DFT results

When the reaction SiOH* → OH* + Si* on Ru(10-11) is calculated with harmonic transition-state theory on RPBE//rev-vdW-DF2, the log10 of the forward rate constant in s⁻¹ at 200 °C is -4.0, the log10 of the forward rate constant in s⁻¹ at 300 °C is -1.3, the log10 of the forward rate constant in s⁻¹ at 400 °C is 0.6 and the log10 of the site-normalized backward rate constant in s⁻¹ at unit coverages, 300 °C is 6.4. When the reaction N2* → 2 N* on Rh(111) precovered with 4.0 NH per nm² (1.01 nm² cell) is calculated with harmonic transition-state theory on RPBE//rev-vdW-DF2, the log10 of the forward rate constant in s⁻¹ at 200 °C is -16.7, the log10 of the forward rate constant in s⁻¹ at 300 °C is -11.7, the log10 of the forward rate constant in s⁻¹ at 400 °C is -8.1, the log10 of the site-normalized backward rate constant in s⁻¹ at unit coverages, 300 °C is -8.8 and the log₁₀ of the reaction probability per gas-surface collision at 300 °C, without blocking by the layer is -26.6. When the reaction Ir(hfac)(CO)2* + O* → Ir(CF3C(O)CC(CF3)O)(CO)2* + OH* on Ir(111) (hfac: hexafluoroacetylacetonate) is calculated with harmonic transition-state theory on rev-vdW-DF2 (remark: this method missed its lab check on barriers), the log10 of the forward rate constant in site⁻¹ s⁻¹ at 200 °C and unit coverages is -1.8, the log10 of the forward rate constant in site⁻¹ s⁻¹ at 300 °C and unit coverages is 0.8, the log10 of the forward rate constant in site⁻¹ s⁻¹ at 400 °C and unit coverages is 2.7 and the log10 of the site-normalized backward rate constant in s⁻¹ at unit coverages, 300 °C is 1.8. When the reaction Mo(Cp)* → Mo(cyclo[CCHCHCHCH])* + H* on Mo(321) is calculated with harmonic transition-state theory on r2SCAN+rVV10//rev-vdW-DF2 (remark: the same calculation in rev-vdW-DF2 missed its lab check on barriers), the log10 of the forward rate constant in s⁻¹ at 200 °C is 8.9, the log10 of the forward rate constant in s⁻¹ at 300 °C is 9.7, the log10 of the forward rate constant in s⁻¹ at 400 °C is 10.2 and the log10 of the site-normalized backward rate constant in s⁻¹ at unit coverages, 300 °C is 3.6.